## TaPt₃ [Pm-3m, No. 221], (110) biaxial strain, ε = +1%
DFT (PBEsol) results
near-Fermi-level density of states (DOS, window half-width ≈ 0.2 eV): 1.249 states/eV per atom
mean Fermi velocity ⟨v_F⟩: 2.545 10⁵ m/s
strain energy per atom: 3.387 meV per atom
average in-plane stress (tensile positive): 3.763 GPa

## Au5CoCu4Bi2 [Cm]
r2SCAN meta-GGA results
remark: not the ground state
heat of formation: 0.1 eV per atom